At the r2SCAN+rVV10 level, rhombohedral Y₄TeS₂ (space group R-3m, No. 166) shows a cell volume per atom of 25.4 Å³/atom.

According to r2SCAN, monoclinic UAg₂Tl₂S₄ (space group C2/m, No. 12) has an n-type DOS effective mass of 2.6 m_e, a CB effective density of states at 300 K of 1e+20 cm⁻³, a separation between the lowest conduction band and the next one of the same spin of 0.10 eV, an opposite-spin CB edge relative to the overall CB minimum of 0.18 eV, an effective mass (holes) of 3.2 m_e and an effective hole mass for density of states calculations of 3.2 m_e.

According to r2SCAN+U, cubic Pu₄Cs₃Br₁₂ (space group Im-3, No. 204) has a Pu spin moment magnitude (with SOC) of 5.25 μ_B and a net spin moment μS from a spin-orbit calculation of 22.46 μB per formula unit.

At the r2SCAN+rVV10 level, orthorhombic MgCl₂·4H₂O (space group Pbcn, No. 60) shows an energy above the convex hull of 0.0 meV/atom, an E_coh per atom of 3.66 eV/atom and a density of 1.76 g/cm3.

At the r2SCAN level, monoclinic InPd₆Sr₂Si (space group C2/m, No. 12) shows a cell volume per atom of 21.5 Å³/atom.

According to r2SCAN, orthorhombic AgCuLa₂ (space group Pmn2₁, No. 31) has a formation energy of -0.20 eV/atom.

At the r2SCAN level, tetragonal Ga₂ZnRh₄Co (space group P4/mmm, No. 123) shows a N(EF) of 0.32 per eV per atom.

At the r2SCAN+rVV10 shifted to the HSE06 gap level, orthorhombic MnMg₂Se₃ (space group Imm2, No. 44) shows a long-wavelength refractive index of 2.17, a clamped-ion dielectric permittivity ε(∞) of 4.72, a refractive index at a wavelength of 589 nm of 2.27, a static electronic birefringence of 0.025, a birefringence Δn at 589 nm of 0.037 and an Abbe number Vd of 15.